Calculated properties

[r2SCAN+rVV10] monolayer MoSi₂N₄ stacked on monolayer arsenene: areal binding energy = 15.2 meV/Å^2, interlayer spacing = 3.53 Å, interface dipole (ID) = -0.166 eV
[DD-r2SCANH with spin-orbit coupling] monoclinic Ga₂O₃: calculated E_gap = 5.50 eV; vs measured: band gap = 4.85 eV (β)
[r2SCAN+rVV10 with HSE06 band edges] hexagonal NdGa₂(101̄2)/cubic RbCaF₃(100) stack (remark: this method failed a lab check: a barrier's change between two metals on one substrate; 4f levels left out): Φ_Bn = 1.12 eV, Φ_Bp = 7.60 eV
[r2SCAN+rVV10] hexagonal Sr₃GaN₃(0001) covered by cubic Al(111): minimum atom–atom distance between film and substrate = 1.87 Å, dipole-induced potential shift at the interface = 1.85 eV